Calculated properties

β-Ga2O3 (space group C2/m), S on O's site next to a vacancy of Ga, on the Ga site with 4 O neighbours at a mean 1.84 Å and the O site with 3 Ga neighbours at a mean 1.87 Å, net spin 1 μB at charge +2 and 0 μB at charge +1, in a metastable form at charge +1 by HSE06 hybrid DFT (remark: it has rearranged away from the named sites; one charge is never the lowest (negative U); the same atoms are lower as another defect; the host also self-traps holes; such energies were too low in their lab check) -> vertical emission energy for radiative hole capture at charge state +1 1.41 eV
Me-amd loss from adsorbed Al(Me-amd)(C<sub>2</sub>H<sub>5</sub>) on Al-terminated NiAl(100), giving adsorbed Al(C<sub>2</sub>H<sub>5</sub>) and adsorbed Me-amd, Me-amd: N,N'-dimethylacetamidinate by r2SCAN+rVV10//rev-vdW-DF2 (remark: this method puts whole depositions too far uphill) -> ΔE of reaction with adsorbates at infinite separation -0.04 eV
rearranged, otherwise bare β-Si<sub>3</sub>N<sub>4</sub>(0001) slab with Cl adatoms at an areal density of 4.0 nm⁻², 1.50 nm² surface cell by rev-vdW-DF2//r2SCAN+rVV10 (remark: a rebuilt layer, which a real surface needn't reach) -> shift of the vacuum level from the unmodified surface, relative to the potential deep in the slab 0.14 eV
a Si vacancy near the interface of HfO2/SiO2 on Si(110), 2.8 Å into the Si from interface 1, the upper (110) face of Si against SiO2, at a site bonded to 4 Si by TASK (remark: one site in one model; one charge is only metastable; the same calculation in HSE06 missed its lab check) -> E(0/-1) − E<sub>V</sub>, with E<sub>V</sub> of Si 1.36 eV, E(0/-2) − E<sub>V</sub>, with E<sub>V</sub> of Si 1.13 eV
In-Ga-Zn oxide (amorphous, 2:1:1 metal atomic ratio), Ga atom (with a share of the trapped electrons; neighbours O at 1.85, 1.87 and 1.90 Å; nearest metal In at 2.80 Å; 1.52 Å from the defect) at an O vacancy with one H 2.1 Å away (charge -1; as H on metal; the missing O was bonded to 2 In and 1 Ga; the metals nearest to the vacant site are Ga at 1.5 Å, In at 1.7 Å, In at 2.3 Å, Ga at 3.8 Å and In at 3.9 Å) by r2SCAN meta-GGA (remark: not checked against measurements; a learned potential made the glass; metals trap two of the electrons, and in HSE06 such forms are almost never as stable as charge +1; without the cell's charged background, about 0.2 eV higher per unit of positive charge; with the core hole its sign may differ) -> initial-state gallium 1s core-electron binding energy minus its mean value in the film without defects 0.16 eV, defect-induced initial-state shift in the Ga 1s binding energy of the same atom 0.32 eV
S-site-doped 2H-MoS<sub>2</sub> (P63/mmc) with an atomic ratio N/(S + N) of 2.08% (7.7×10²⁰ cm⁻³), periodically doped bulk layered solid, neutral dopants, cell held at the pristine r2SCAN+rVV10 size and shape, no spin-orbit interaction by TASK on r2SCAN+rVV10 geometries (remark: the same calculation in HSE06 missed its lab check) -> m<sub>opt</sub> (pristine host, rigid-band model, equal hole density) 0.821 m₀, unscreened intraband plasma energy ħω_p of the dopant-free host with the Fermi level rigidly shifted to the same hole density 1.14 eV
As<sub>2</sub>Se<sub>3</sub> in the amorphous state, reaction Se-Se + H2 → Se-H + H-Se of one molecule with one Se-Se bond, at one 2.36 Å bond picked as typical, with the attacked Se bonded to 1 Se and 1 As, and the leaving Se to 1 Se and 1 As at an angle of 108° to the bond, in the product by r2SCAN+rVV10 (remark: a learned potential made the glass) -> Se···Se separation between the attacked centre and the departing atom 3.78 angstrom, interatomic distance from the attacked Se center to the attacking H of the reacting molecule 1.48 angstrom, interatomic distance between the reacting molecule's attacking H and the migrating H 2.72 angstrom, distance between the leaving Se and the transferred H 1.49 angstrom
zinc-blende AlAs, P interstitial, q = -1 by GGA-PBEsol (remark: from a small supercell, whose images affect the defect strongly) -> d(P–As) for the 2nd closest As atom 3.07 angstrom, bond-stretching force constant between phosphorus and its 2nd closest arsenic atom 1.2 eV/Å²